| Crystal | Space group | System | Method | Result |
|---|---|---|---|---|
| Cu5S2Cl3 | Cm, no. 8 | - | r2SCAN | least plasma energy over polarisations 1.32 eV; ratio of the second-greatest to the greatest of the three principal plasma energies 0.61; share of sunlight that a flat surface absorbs 69 %; contrast of the reflectance between polarisations at 555 nm 4 points |
| Cs7GaAs2 | Immm | wavelength: 555, thickness: 200 | r2SCAN | least plasma energy over polarisations 1.18 eV; ratio of the second-greatest to the greatest of the three principal plasma energies 0.70; width of the clear window above the lowest plasmon 0.83 eV; reflectance at 555 nm 9 %; plasmonic quality −ε1/ε2 at 555 nm 0.00; lightness L* 35 |